Within DFT-HSE06, missing O atom with N added, near the boundary of amorphous HfO2 on amorphous InGa3Zn2O8 (at a depth of 5.8 Å in amorphous HfO2 from interface 1) (remark: one site in one model; shallow levels aren't counted; the defect moves or rebonds away from this site; includes a wider rearrangement of the stack; a more oxidized form may be more stable) is found to have a most stable defect charge state with the Fermi energy at the amorphous InGa3Zn2O8 valence-band edge of 5 e.